## trigonal ZrWN<sub>2</sub> in P-3m1
PET-OMat-S (machine-learned potential) results
bulk modulus: 289 GPa

## Ga<sub>6</sub>TeSe<sub>2</sub>S<sub>3</sub>, 2D slab, +1.6% uniaxial strain along a shortest lattice vector
DFT-PBEsol results
mean electron mass: 0.18 m_e

## tetragonal Zn<sub>2</sub>TeSe in P-4m2, -1% biaxial strain in the (100) plane
DFT-PBE results
volume: 26.1 Å³/atom

## cubic NbN in Fm-3m
AM05 results
density of states within about 0.2 eV of the Fermi level: 0.501 states/eV per atom
mean Fermi velocity: 8.181 10⁵ m/s
energy relative to the wurtzite structure: -255.4 meV/atom

## monoclinic SnGe<sub>6</sub>SeTe<sub>6</sub> in Cm
DFT-PBE results
energy of formation: -0.13 eV/atom

## tetragonal Sr<sub>2</sub>ZrRuO<sub>6</sub> in I4/m
SevenNet-0 (machine-learned potential) results
lowest optical phonon at the zone centre (negative if imaginary): -65.02 cm⁻¹

## monoclinic Y<sub>5</sub>InN<sub>6</sub> in P2/m
PET-MAD-S 1.6 (machine-learned potential) results
bulk modulus: 156 GPa

## Ge3SiO8 in P2, -0.5% biaxial strain in the (001) plane
DFT-PBE results
remark: doubtful
hole mass (harmonic mean over directions): 0.916 m_e